Sr2LaRh (space group P4/nmm) by r2SCAN meta-GGA → states at the Fermi level per eV per atom of its element (Sr 4d) 0.47, states at the Fermi level per eV per atom of its element (La 5d) 0.46, states at the Fermi level per eV per atom of its element (La 4f) 0.045, states at the Fermi level per eV per atom of its element (Rh 4d) 0.11
BaSrMgPd (space group R3m) by r²SCAN+rVV10 → states at the Fermi level per eV per atom of its element (Ba 5d) 0.58, states at the Fermi level per eV per atom of its element (Sr 4d) 0.48, states at the Fermi level per eV per atom of its element (Pd 4d) 0.074
BaScPt (space group P4/nmm) by r²SCAN+rVV10 → states at the Fermi level per eV per atom of its element (Ba 5d) 0.82, states at the Fermi level per eV per atom of its element (Sc 3d) 0.85, states at the Fermi level per eV per atom of its element (Pt 5d) 0.089
CoPt6Cu (space group Fm-3m) by r2SCAN meta-GGA → states at the Fermi level per eV per atom of its element (Co 3d) 0.56, states at the Fermi level per eV per atom of its element (Pt 5d) 0.84, states at the Fermi level per eV per atom of its element (Cu 3d) 0.32
Sr2Ga (space group I4/mmm) by r²SCAN+rVV10 → states at the Fermi level per eV per atom of its element (Sr 4d) 0.33, states at the Fermi level per eV per atom of its element (Ga 4s) 0.031, states at the Fermi level per eV per atom of its element (Ga 4p) 0.42
Ba3SrMg2 (space group P4/mmm) by r2SCAN meta-GGA → states at the Fermi level per eV per atom of its element (Ba 5d) 1.07, states at the Fermi level per eV per atom of its element (Sr 4d) 0.49
BaLa2Ru (space group R3m) by r2SCAN meta-GGA → states at the Fermi level per eV per atom of its element (Ba 5d) 0.73, states at the Fermi level per eV per atom of its element (La 5d) 0.29, states at the Fermi level per eV per atom of its element (La 4f) 0.024, states at the Fermi level per eV per atom of its element (Ru 4d) 0.12
Ba2SrCu (space group Cmcm) by r²SCAN+rVV10 → states at the Fermi level per eV per atom of its element (Ba 5d) 1.07, states at the Fermi level per eV per atom of its element (Sr 4d) 0.71, states at the Fermi level per eV per atom of its element (Cu 3d) 0.043